Compound, Space group, Case, Functional, Remark, Result
In2AuPd, "P4/mmm, tetragonal", at 10 GPa, vdW-DF3-opt2, -, average volume per atom 17.4 Å3/atom
P2S2Se, "Immm, orthorhombic", -, DFT-PBEsol, -, ρ 3.786 g cm⁻³; mean NN distance 2.403 Å; a-axis length 3.455 Å; lattice constant b 4.866 Å; c lattice constant 10.70 Å; mean P-site bond distance (CN = 6) 2.450 Å
PtHfSSe3, "P3m1, trigonal", at 3 GPa, r²SCAN+D3(BJ), -, lowest optical-branch frequency at the BZ center (negative for an imaginary mode) 33.69 cm-1
SbAlF6, "R-3, rhombohedral", -, revTPSS, doubtful: it includes the strain energy of another functional's geometry, heat of formation -2.85 eV/atom
Ca2SbN3, C2/c, -, DFT-HSE06, -, average volume per atom 15.8 Å3/atom
PdFe4Ti, "F-43m, cubic", -, DFT-PBEsol, doubtful, magnetic moment per atom 1.14 μB per atom
InAg2Ba2, "Immm, orthorhombic", -, DFT-PBEsol, -, DOS within ~0.2 eV of E_F 0.642 states/eV per atom; arithmetic mean of the Voigt and Reuss shear moduli 15.39 GPa; VRH Young's modulus 40.48 GPa; unscreened plasma energy averaged over polarisation directions 3.401 eV; ρ_0λ averaged over transport directions 20.20 10⁻¹⁶ Ω m²; Voigt-Reuss-Hill Poisson ratio ν_VRH 0.316
Sn2ZrSe6, "R-3, rhombohedral", -, HSE06+D3(BJ), doubtful, computed minimum direct band gap 1.016 eV
CuAg, "P63/mmc, hexagonal", -, TM, -, DOS within ~0.2 eV of E_F 0.266 states/eV per atom; Fermi velocity averaged over the Fermi surface 7.890 10⁵ m/s
ordered Cu2MgSi0.5Ge0.5S4, "Pm, monoclinic", -, DFT-PBEsol, -, average volume per atom 18.6 Å3/atom
Hf2ZrAl3, Cmmm, -, DFT-HSE06, -, DOS within ~0.2 eV of E_F 0.528 states/eV per atom; arithmetic mean of the Voigt and Reuss shear moduli 68.07 GPa; VRH Young's modulus 170.1 GPa; Voigt-Reuss-Hill Poisson ratio ν_VRH 0.250; longitudinal wave velocity of the polycrystalline aggregate 5.131 km s⁻¹; transverse sound velocity v_t of the polycrystalline aggregate 2.964 km s⁻¹
NaKCsP, "P-3m1, trigonal", -, DFT (LDA), doubtful: it relaxed to a cell whose proportions differ from the given one's by over 8%, lowest optical-branch frequency at the BZ center (negative for an imaginary mode) 55.63 cm-1